DFT results

Q: What does the study of doping limits (r2SCAN, against HSE06's band edges) give for lanthanum heptatantalate (LaTa₇O₁₉) (P6̄c2)?
A: The n-type doping limit (E_CBM − EF) is -0.07 eV.